Simulation summary

According to r2SCAN+rVV10, TaCl5(ads) on bare monoclinic-phase ZrO2(-111) (undissociated, 0.75 molecules/nm²) has an adsorbate net charge from Bader analysis of -0.27 e and a vacuum level shift upon adsorption of 0.81 eV.
At the r2SCAN+rVV10 level, Ti(NMe2)4 adsorbed on hydroxylated anatase TiO2(001), with 4.7 terminal OH per nm² (undissociated, 0.78 molecules/nm²) (remark: the real surface's reconstruction is left out; at best metastable, as a reacted form is lower in r2SCAN+rVV10) shows an adsorbate net charge from Bader analysis of 0.30 e and a vacuum level shift upon adsorption of -1.36 eV.
According to r2SCAN+rVV10, BF3 adsorbed on a free monolayer of h-BN (coverage 0.74 per nm², intact) has an adsorbate net charge from Bader analysis of -0.04 e and a vacuum level shift upon adsorption of 0.07 eV.
At the r2SCAN+rVV10 level, Mo(CO)6* on m-HfO2(001) fluorinated with 7.6 bridging F per nm² (undissociated, 0.95 molecules/nm²) (remark: one of several forms of this termination; the surface is metastable, as it has a lower form) shows an adsorbate net charge from Bader analysis of 0.04 e and a vacuum level shift upon adsorption of -0.88 eV.